Computed values

| formula | symmetry | system | theory | result |
|---|---|---|---|---|
| KNa<sub>2</sub>Au<sub>3</sub>SbAs | R3m | - | r²SCAN | mean atomic volume 25.3 Å3/atom |
| AlVO<sub>4</sub> (aluminium orthovanadate) | F-43m | - | PBEsol | shear modulus (VRH average) 22.61 GPa; VRH-averaged elastic modulus E 63.07 GPa; single-crystal elastic constant C11 118.6 GPa; single-crystal elastic constant C12 90.44 GPa; single-crystal elastic constant C44 31.07 GPa |
| Sr<sub>6</sub>SbAs<sub>2</sub>Br<sub>3</sub> | C2/m | - | PET-OMat-S+D3(BJ) (machine-learned potential) | polycrystalline shear wave velocity 2.015 km s⁻¹; Debye temperature from elastic wave velocities 206.4 K |
| Sr3Ti2ZrO9 | P-3m1 | +2.4% biaxial strain in the (0001) plane | G0W0+BSE | E<sub>b</sub> (lowest direct exciton) 0.557 eV; index of refraction at 589 nm (excitons included) 2.250 |
| YSc2InN4 | Pmmm | +1.5% biaxial strain in the (010) plane | TM | E<sub>strained</sub> − E<sub>unstrained</sub> 6.102 meV/atom; mean biaxial stress (tension positive) 5.321 GPa |
| BaNaMg2In2 | P-3m1 | - | PET-OMat-S (machine-learned potential) | lowest Γ-point phonon frequency excluding acoustic modes (imaginary reported as negative) 54.10 1/cm |
| ordered Hf<sub>0.5</sub>Zr<sub>0.5</sub>V<sub>5</sub> | C2/m | -1.6% biaxial strain in the (001) plane | HSE06 | density of electronic states g(E) within roughly 0.4 eV on either side of the Fermi level 1.103 states/eV per atom; E<sub>strained</sub> − E<sub>unstrained</sub> 4.692 meV/atom; mean biaxial stress (tension positive) -2.680 GPa |
| TiNi<sub>5</sub>Sb | P4/mmm | - | PBEsol | density of electronic states g(E) within roughly 0.2 eV on either side of the Fermi level 0.644 states/eV per atom; shear modulus (VRH average) 56.58 GPa; VRH-averaged elastic modulus E 152.9 GPa; single-crystal elastic constant C11 211.6 GPa; single-crystal elastic constant C12 151.7 GPa; single-crystal elastic constant C13 140.8 GPa |